DFT results

r²SCAN+rVV10 predicts that one HCl molecule in a-Si<sub>4</sub>O<sub>5</sub>N<sub>2</sub> (TS geometry, bottleneck site of one supercell, within a ring formed by 7 Si, 3 N and 4 O atoms, centred 2.14 Å from the closest atom of the undistorted network, shortest contact H···O = 1.55 Å) (remark: a learned potential made the glass; for the intact gas, which may also react with the glass; a lower path may be missing; the top is approximate, as no saddle converged) has a molecular Bader charge of -0.05 e, an intramolecular bond distance of 1.313 Å, a max. atomic displ. (host atoms) of 0.46 Å and a host strain energy of 1.26 eV.
r²SCAN on r²SCAN+rVV10 geometries predicts that a surface N atom (bonded to 5 Ti, and to Hf of the adsorbate; level with the adsorbate-free surface's top heavy atom) beside the adsorbed product of the step HfCl3* → HfCl2* + Cl* (earlier: HfCl4 dissociates at its bond to Cl) on bare TiN(100) surface (adsorption density 0.86 nm⁻²) (remark: the product may have lower forms) has a ground-state Bader charge of N of -1.84 e and a Bader charge of N with the core hole (hole charge included) of -1.51 e.
DFT-HSE06 gives Os on Si's site in α-quartz SiO2 (P3221) (net spin 2 μB at charge +2 and 1 μB at charge +1) (remark: the spin is unsure) a (+/2+) defect level above the top of the valence band of 0.91 eV and a (+/2+) defect level below the bottom of the conduction band of 6.91 eV.
ωB97M-V/C-PCM//B3LYP-D4 predicts that aqueous-phase Si–Si bond scission by water (aided by HF) in the Si(SiH<sub>3</sub>)F<sub>2</sub>-SiH<sub>3</sub> cluster model of Si (explicit solvation by 3 further H2O, 1 mol dm⁻³ etchant, associative mechanism as an alternative to the lowest route found) (remark: this method missed its lab check) has a Gibbs free energy barrier at 25 °C (largest rise from the reactants or any preceding minimum) of 115.3 kJ/mol.
PBE0-D3(BJ) gives the gas-phase reaction Ga(NMe2)(OiPr)2 → Ga(OiPr)2 + NMe2 a Ga-N bond length to the leaving ligand in the reactant of 1.799 Å, a total Mayer-Wiberg bond order to the leaving ligand of 0.96, a relaxed bond force constant k<sub>relaxed</sub> for the bond that dissociates of 389 N/m, a Bader charge of the leaving ligand in the reactant of -0.51 e and an electronic dissociation energy with fragments kept at their geometries in the reactant of 307 kJ/mol.
r²SCAN ΔSCF on r²SCAN+rVV10 geometries predicts that a C atom (in C2H6Al; bonded to 3 H and Al) of the adsorbed product of the step AlMe3 → AlMe2* + Me* on bare Ru(0001) (coverage 0.99 per nm²) (remark: its lab check passed, but had no case like this; the product may have lower forms) has a C 1s binding energy (referenced to the Fermi level, calibrated to one measured line) of 283.38 eV.
r²SCAN on r²SCAN+rVV10 geometries predicts that intact adsorbed Ta(NMe2)5 on clean (100) surface of silicon with p(2×2) ordering of buckled dimers (adsorption density 0.85 nm⁻²) (remark: partly dissociated, with a bond stretched by over 18%; at best metastable, as a reacted form is lower) has an adsorption-induced vacuum level shift ΔE<sub>vac</sub> (relative to the surface without adsorbate) of -2.90 eV.
DFT-r2SCAN predicts that an O atom (bonded to 1 In, 2 Ga and 1 Zn at 1.92 to 2.23 Å) in InGaZnO<sub>4</sub> quenched into the amorphous state at 270 K ps⁻¹ (quenched sample no. 1, free of defects) (remark: such values missed their lab check; a learned potential made the glass) has a ¹⁷O quadrupolar coupling constant C_Q of -2.46 MHz and an EFG tensor asymmetry of 0.82.